At the r2SCAN-D4//ωB97X-D3(BJ) level, the gas-phase dissociative ionization e⁻ + BCl2(Me-amd) → BCl2 + Me-amd⁺ (rearranged) + 2 e⁻ (Me-amd: N,N'-dimethylacetamidinato) (remark: not checked against measurements) shows a thermochemical threshold at 0 K of 13.19 eV.

At the HSE06 ΔSCF on r2SCAN+rVV10 geometries level, a Si atom (in C2H7NSi; bonded to H and N, and to O of the surface) of the adsorbed product of the step O-SiH(NMe2)2* + H → O-SiH(NMe2)* + HNMe2 (earlier: SiH(NMe2)3 binds at O-H and loses NMe2 as HNMe2) on hydroxylated α-cristobalite SiO2(101) (single silanols, 4.9 OH/nm²) (adsorbed at an areal density of 0.61/nm²) (remark: its lab check passed, but had no case like this; the product may have lower forms) shows a binding energy Eb of the silicon 2p3/2 level with respect to the vacuum level of the surface without adsorbates (calibrated to one measured line) of 107.77 eV and a binding energy offset of the silicon 2p3/2 photoemission peak from the substrate's own peak of -0.92 eV.

According to harmonic transition-state theory on r2SCAN+rVV10//rev-vdW-DF2, Al(CH3)3Cl* → Al(CH3)3* + Cl* on Co(0001) (remark: the same calculation in rev-vdW-DF2 missed its lab check on barriers; a bond is so stretched that an adsorbate may be little more than its pieces; only an estimate, as no saddle converged; a reactant or product has no intact minimum) has a log10 k_fwd (s⁻¹) at 200 °C of 9.3, a log10 k_fwd (s⁻¹) at 300 °C of 9.8 and a log10 k_fwd (s⁻¹) at 400 °C of 10.1.

According to ωB97X-D3(BJ), the transition state of the gas-phase silylation Co(tmeda)Cl2 + SiH4 → Co(tmeda)(SiH3)Cl + HCl (quartet path; tmeda: tetramethylethylenediamine) has a Co-Cl distance (breaking bond) of 2.75 Å, an order of the breaking cobalt-chlorine bond from Mayer analysis of 0.32, a H-Si distance (breaking bond) of 1.86 Å, an order of the breaking hydrogen-silicon bond from Mayer analysis of 0.30, a Co-Si distance (forming bond) of 2.52 Å and a MBO of the forming Co–Si bond of 0.62.